1. neighbouring Nb_Mo + O_Se defect pair in a free-standing 2H-MoSe₂ monolayer: rev-vdW-DF2 (remark: not checked against measurements) formation energy when neutral (from bcc Nb, O2 gas, bcc Mo and solid Se) -2.26 eV
2. thermal ALD of RhAl on Al/Rh-terminated RhAl(110) from [RhCl(CO)2]2, then Al(CH3)3, doses: 10 Pa for 2 s then 100 Pa for 10 s, with 5 s purges: a mean-field microkinetic model on rev-vdW-DF2 (worse than guessing on published processes) (remark: this model missed its lab check; growth from the precursor alone may be false; the model has no sink for the precursor's carbon, so any that stays limits growth; saturation is unsure, as dense layers rebuild the surface; unlimited, CVD-like growth from an endless supply of gas, with solid C favoured; not yet steady) net growth per cycle of aluminum at a deposition temperature of 400 °C 0.17 atoms/nm², net growth per cycle of rhodium at a deposition temperature of 400 °C 0.17 atoms/nm²
3. hydroxylated w-ZnO(0001) with a bridging OH density of 5.6 nm⁻², band of the symmetric Mo-O stretch of O bonded to Mo and Zn (one mode per cell) at the reacting site after the step O-H* + MoO2Cl2 → O-MoO2Cl* + HCl, cell area 1.1 nm²: rev-vdW-DF2 (remark: the slab has an unscreened polarization field; the product may have lower forms) bond length averaged over the stretching bonds 1.794 Å
4. GaAs(110) slab whose top Ga atoms each carry one OH and whose top As atoms each carry one H, recoil ejection of AsH from the surface, AsH recoiling as a unit along the outward normal, bound to the surface by 3 As–Ga bonds, its As initially 2.08 Å below the uppermost atom, 1.35 nm² supercell at 0 K: r²SCAN (remark: not checked against measurements) frozen-geometry removal energy E_rem of neutral AsH 5.34 eV
5. the reactant complex of the gas-phase protolysis Hf(N(CH3)2)3Cp + HCOOH → Hf(N(CH3)2)3(HCOO) + CpH, singlet: ωB97X-D3(BJ) hydrogen–carbon distance for the bond that the reaction forms 2.96 Å, Mayer bond order of the new H–C bond made by the reaction 0.00
6. monoclinic O₂Zr (P2₁/c, monoclinic), Fᵢ-Ga_Zr associate, charge -1, spin 1/2, about C1 symmetry, nucleus: O with 1 O at 2.07 Å and 3 Zr at 2.09 to 2.17 Å, 2.07 Å from the atom with the most spin: HSE (remark: this charge is never the stable one) ¹⁷O hyperfine coupling (A_xx + A_yy + A_zz)/3 -53.9 MHz, uniaxial hyperfine constant b of the oxygen-17 nucleus (A∥ = a + 2b) -59.1 MHz, e²qQ/h for ¹⁷O -3.85 MHz, asymmetry parameter of the electric-field-gradient (EFG) tensor 0.32, spin-up minus spin-down electron count in the atom's Voronoi cell 0.350 electrons, net s-electron spin within the atom's projector augmented-wave sphere 0.009 electrons
7. rutile SnO₂, clean (110) surface, ordered monolayer of the phosphonic acid C12H24F3O3P (R-PO(OH)2 → RPO3H* + H*, R = 12,12,12-trifluorododecyl, H* on a surface anion), 2.33 molecules per square nanometre, with 1 in the computational cell: BEEF-vdW on rev-vdW-DF2 geometries (remark: not checked against measurements; sensitive to the slab's thickness; protons moved, so the layer isn't quite the equation's product) energy change per molecule on reaction of the gas with the uncoated surface (negative if energy is released) -3.94 eV
8. ordered Hf₀.₅Zr₀.₅O₂ (Pc, monoclinic), V_O-Sr_Hf associate, polar orthorhombic phase, Hf and Zr in alternate (001) planes, charge -1, spin 1/2, on the O site with 2 Hf and 1 Zr at a mean 2.11 Å, about C1 symmetry, nucleus: O with 2 Hf at 2.03 to 2.23 Å and 1 Zr at 2.15 Å, 4.03 Å from the atom with the most spin: r2SCAN on HSE06 geometries e²qQ/h for ¹⁷O 1.50 MHz, spin-up minus spin-down electron count in the atom's Voronoi cell 0.034 electrons
9. Mo₃Si (Pm3̄n, cubic), vacancy-mediated Ge diffusion, Mo-substitutional, in a pair with V_Mo, rich limits at Δμ_i = 0 or zero vacancy formation energy, whichever is reached first, without other compounds: r²SCAN (remark: this method missed its lab check; an upper bound; diffusion in real samples may be far faster) diffusion activation energy at the equilibrium vacancy concentration under Mo-rich conditions 3.84 eV, diffusion activation energy at the equilibrium vacancy concentration under Si-rich conditions 3.40 eV
10. ZnF2(110), reaction Zn* + 2 F* + CH3CN(g) → Zn vacancy + ZnF2(CH3CN)(g) at a top Zn atom (originally bonded to 5 F), 1.65 nm² cell: HSE06-D3(BJ)//r2SCAN+rVV10 (remark: not checked against measurements) overall reaction energy per removed atom 2.94 eV
11. hydroxyl-covered anatase TiO₂(001) with a terminal OH density of 4.7 × 10¹⁴ cm⁻², C atom (bonded to 3 H and Ga; one of 3 alike) of intact adsorbed GaMe3, adsorbed at a surface density of 0.78 × 10¹⁴ per cm²: HSE06 ΔSCF on r2SCAN+rVV10 geometries (remark: not checked against measurements; the real surface's full reconstruction is left out) C 1s core-level shift relative to C bonded to 3 H and Ga in gas-phase GaMe3 -1.05 eV
12. AlRu (Pm3̄m, cubic), Ti-C pair (Ti on Al's site and interstitial C), CsCl structure type, 108 lattice sites, pair separation 1.98 Å, no common host nearest neighbours, C with 1 Al and 4 Ru nearest neighbours: r²SCAN (remark: not checked against measurements) E_bind (> 0 attractive, < 0 repulsive) -0.033 eV
13. the reaction SiH2Cl2* → SiHCl2* + H* on Si-terminated C54-TiSi2(111) precovered with 5.9 I per nm², 1.36 nm² cell: rev-vdW-DF2 (remark: this method missed its lab check on clean surfaces' barriers; the surface itself rearranges; the layer rearranges into a lower form than its reference; the layer has a lower arrangement that the search missed; counts from the reactant's rearranged layer; the top may be too high, as its layer is in a higher form than the reactant's) energy barrier for the surface reaction from the adsorbed initial state 1.18 eV
14. amorphous gallium-zinc oxide (1:5 Ga:Zn), Zn atom (bonded to 5 O; 3.36 Å from the defect) at an O vacancy (charge +2; the missing O was bonded to 4 Zn; nearest metals Zn at 1.9 Å, Zn at 2.0 Å, Zn at 2.3 Å, Zn at 2.4 Å and Ga at 2.9 Å): LAK on r2SCAN geometries (remark: such values missed their lab check; a learned potential made the glass) electric quadrupole interaction constant C_Q(⁶⁷Zn) 17.7 MHz
15. otherwise clean silicon(001)-2×1 with a top layer of germanium, band of the twist of SiH2 bonded to two Ge (one mode per cell) at the reacting site before the step SiH2* → SiH* + H* (bridging neighbouring atoms of two dimers in one row (Ge and Ge)), cell area 2.4 nm²: GGA-PBEsol (remark: not checked against measurements) infrared band strength per cell for out-of-plane polarisation 0.0 km/mol
16. individual tantalum atom adsorbed on the (111) surface of rhodium under an equibiaxial compressive strain of 3%: transition-state theory on RPBE with PBEsol's prefactor (remark: not checked against measurements) surface-diffusion hop rate per path, lowest-barrier direction, 25 °C 9.7e+06 s⁻¹, surface-diffusion hop rate per path, lowest-barrier direction, 100 °C 1.2e+08 s⁻¹, surface-diffusion hop rate per path, lowest-barrier direction, 250 °C 2e+09 s⁻¹, surface-diffusion hop rate per path, lowest-barrier direction, 400 °C 9.8e+09 s⁻¹
17. hexagonal GaN, Nᵢ-Hᵢ associate, net magnetization 1 μB (q = +1), 0 μB (q = 0): HISS (remark: such values missed their lab check) emission linewidth at 0 K for electron capture by the +1 charge state 0.44 eV, PL band width W(0 K) for hole capture by the 0 state 0.52 eV
18. pristine In₀.₅Ga₀.₅As(110), O atom (bonded to O, and to Ga and In of the surface) of intact adsorbed O2, adsorbed at a surface density of 0.69 × 10¹⁴ per cm²: r2SCAN on r2SCAN+rVV10 geometries (remark: the alloy is an ordered stand-in; a bond of the surface opens) O Bader charge (ground state) -0.72 e
19. amorphous Al₃O₃N network, one triplet O2 molecule, most favorable site in one cell, center to nearest glass atom 2.18 Å before insertion, shortest contact after insertion 2.16 Å for O–Al: PBE0-D3(BJ) on r2SCAN+rVV10 geometries (remark: not checked against measurements; a learned potential made the glass; the search can miss sites where the gas takes an electron or reacts; the gas is partly an ion, which semilocal DFT favours; another electronic state may be lower) solution energy (relative to the free gas, negative if bound) 1.48 eV
20. reaction Co(tmeda)Cl2* → Co(tmeda)Cl* + Cl* on Co/Si-terminated CoSi(100) precovered with 3.8 I per nm², 1.56 nm² cell, tmeda: tetramethylethylenediamine: harmonic transition-state theory on rev-vdW-DF2 (remark: this method missed its lab check on clean surfaces' barriers; the search may have missed a lower arrangement of the layer; any barrier to entering the layer is left out; may be too fast, as any rise to the separated fragments isn't counted) log10 of the reactive sticking coefficient at 300 °C, neglecting site blocking by the layer 0.0
21. aqueous [MoO(NO3)(OH)2(H2O)2], distorted octahedral, doublet, ligand bound by 1 O; ligand, in any protonation state: nitrate: ωB97M-V/SMD//B3LYP-D4 with no outer waters highest occupied molecular orbital (HOMO) energy -9.382 eV, orbital energy of the possibly diffuse LUMO -0.420 eV, Gibbs energy of solvation in a continuum solvent -179.4 kJ mol⁻¹, dipole moment μ 15.44 D
22. gaseous SnMe2(OMe), name: methoxodimethyltin: binary-encounter-Bethe (BEB) theory on G0W0 levels//ωB97X-D3(BJ) (remark: not checked against measurements) electron energy at the peak of the ionisation cross section 70 eV
23. HfSiO4 (I41/amd), F on O's site next to F on O's site, charge +1, spin 1/2, about C2 symmetry, nucleus: O with 1 Si at 1.63 Å and 2 Hf at 2.12 to 2.26 Å, 3.49 Å from the atom with the most spin, mean of 2 alike: DD-PBE0 on HSE06 geometries (remark: this charge is never the stable one) ¹⁷O hyperfine coupling (A_xx + A_yy + A_zz)/3 -1.36 MHz, uniaxial hyperfine constant b of the oxygen-17 nucleus (A∥ = a + 2b) -0.56 MHz, e²qQ/h for ¹⁷O -2.87 MHz, spin-up minus spin-down electron count in the atom's Voronoi cell 0.003 electrons
24. Ta(110) (clean surface), surface Ta atom (bonded to H and 10 Ta, and to C and Pt of the adsorbate; level with the adsorbate-free surface's top heavy atom) beside reacted Pt(MeCp)Me3 (split into C8H13Pt (on Ta) and CH3 (on Ta)), adsorbed at a surface density of 0.81 × 10¹⁴ per cm²: r2SCAN ΔSCF on r2SCAN+rVV10 geometries (remark: its lab check passed, but had no case like this; other products may be lower) Ta 4f7/2 BE (vs. E_F, one-point calibration to experiment) 21.97 eV, Ta 4f7/2 chemical shift referenced to the substrate's own Ta 4f7/2 line 0.41 eV, initial-state contribution to the Ta 4f7/2 core-level shift relative to the substrate peak 0.44 eV, Ta 4f7/2 final-state shift vs. the substrate line -0.03 eV
25. 4H-CSi, V_C-Cl_C associate, 4H polytype, +2 charge state, C1 symmetry: HSE06 at r2SCAN's lattice ⟨d(Cl–Si)⟩ over 3 Si neighbors of the defect Cl 2.254 Å
26. Zn_Cu substitutional defect at the Σ5(210)[001] STGB in fcc Cu, Zn at one atom per 0.14 nm² of GB, loading along the GB normal at 0 K, no Poisson relaxation, 30-site bicrystal cell, narrowest dimension 3.6 Å, GB separation 12 Å, strain from clean bicrystal length L_0, σ > 0 in tension: r²SCAN normal component of stress at 0% extension -1.9 GPa, normal component of stress at 3% extension 3.4 GPa, normal component of stress at 6% extension 7.7 GPa, normal component of stress at 9% extension 11.6 GPa, normal component of stress at 12% extension 14.7 GPa, normal component of stress at 15% extension 16.9 GPa
27. hydroxylated (1̄11) face of monoclinic-phase HfO₂ bearing 2.3 terminal and 2.3 bridging OH groups per square nanometer, C atom (bonded to 3 H and Si; C-Si 1.87 Å) of intact adsorbed SiMe2Cl2, adsorbed at a surface density of 0.76 × 10¹⁴ per cm²: HSE06 ΔSCF on r2SCAN+rVV10 geometries (remark: its lab check passed, but had no case like this; partly dissociated, with a bond stretched by over 18%; at best metastable, as a reacted form is lower) C 1s BE (vs. E_vac of the adsorbate-free surface, one-point calibration to experiment) 289.36 eV
28. amorphous InGaZnO4 with 6.9 OH per nm², reaction O-Sn(NMe2)3* + H2O → O-Sn(NMe2)2(OH)* + HNMe2 (co-reactant's ligand exchange; following O-H* + Sn(NMe2)4 → O-Sn(NMe2)3* + HNMe2; the grafted Sn is bonded to two O of the surface), 1.16 nm² cell: HSE06-D3(BJ)//r2SCAN+rVV10 (remark: not checked against measurements; one patch of a glass that a learned potential made) reaction energy at the most stable site found, from separated reactants to separated products -0.38 eV
29. amorphous indium-gallium oxide (1:2 In:Ga), Ga atom (bonded to 4 O; 3.22 Å from the defect) at an O vacancy holding one H (charge +1; as H on metal; the missing O was bonded to 1 In and 2 Ga; nearest metals Ga at 1.7 Å, In at 2.0 Å, Ga at 2.6 Å, Ga at 3.3 Å and In at 3.4 Å): r²SCAN (remark: such values missed their lab check; a learned potential made the glass) ⁷¹Ga quadrupolar coupling constant C_Q 11.3 MHz, EFG tensor asymmetry 0.72
30. CV (Fm3̄m, cubic), under uniaxial tension along [100], all other stress components relaxed: RPBE (remark: past the first instability in r2SCAN) Cauchy stress at 20% tensile strain 34.5 GPa, Cauchy stress at 22.5% tensile strain 33.4 GPa
31. TiN(111) where the next N layer is entirely NH, reaction N-H* + SiH2(NEt2)2 → N-SiH2(NEt2)* + HNEt2 (first ligand exchange), 0.93 nm² surface cell: r2SCAN+rVV10 d_Si-N (new bond, final state) 1.76 Å
32. OH⁻ attack on an In(OH)₂(H₂O)-PH₂ cluster representing InP with In–P bond rupture in aqueous medium, explicit solvation by 2 extra waters, 1 molar etchant, hydrolytic mechanism: B3LYP-D4/C-PCM (remark: this method missed its lab check; the metal has fewer neighbors than in many solids, so may react far more easily than its film; the metal may hold too few waters; ωB97M-V's barriers on metals are below measured ones) free energy rise between the two structures that determine the ωB97M-V barrier (25 °C) 130.1 kJ mol⁻¹